PBEsol predicts that Ba2CoAuN (P4/mmm) (at 3 GPa) has an average DOS within approximately ±0.2 eV of the Fermi level of 0.434 states/eV per atom.